Crystal; Space group; Functional; Remark; Computed smallest direct gap [eV]
Ca4NBr5; C2/m; r2SCAN+rVV10; -; 3.06
TbHoSi2O7; C2, monoclinic; r²SCAN; 4f levels left out; 5.38